DFT results

[DFT-r2SCAN] LaZnF5 [C2/c, #15] (remark: without LO-TO splitting): ω_max(Γ) = 512 cm⁻¹
[DFT-r2SCAN] Ag3SbS4 [I-42m, #121]: centroid of the Ag-projected phonon DOS = 64 cm⁻¹, centroid of the Sb-projected phonon DOS = 150 cm⁻¹, centroid of the S-projected phonon DOS = 230 cm⁻¹
[r2SCAN with spin–orbit coupling] Al5C3N [P63mc] (remark: The undoped crystal's own electrons and holes change the coefficient by 10 μV/K or more up to 10¹⁸ per cm³ at 900 K, and the second set's often at heavier doping and lower temperature too. Those values hang on the gap, and on giving electrons and holes the same relaxation time. r2SCAN usually makes a gap too narrow. HSE06 gives these bands a gap of 1.62 eV): Seebeck coefficient S_a of the undoped material at 600 K = -649 μV/K, Seebeck coefficient S_a of the undoped material at 900 K = -438 μV/K
[r2SCAN+rVV10] Ruddlesden–Popper Cs2SnI2Cl2: E_hull = 0.0 meV per atom, cohesive energy of the solid = 3.11 eV per atom, density ρ = 4.06 g cm⁻³, formation enthalpy with spin-orbit coupling = -1.588 eV per atom